At the r2SCAN-D4//ωB97X-D3(BJ) level, the gas-phase dissociative ionization e⁻ + CuH(hfac) → Cu(hfac)⁺ + H + 2 e⁻ (hfac: hexafluoroacetylacetonato) (remark: not checked against measurements) shows a thermodynamic threshold (T = 0 K) of 10.49 eV.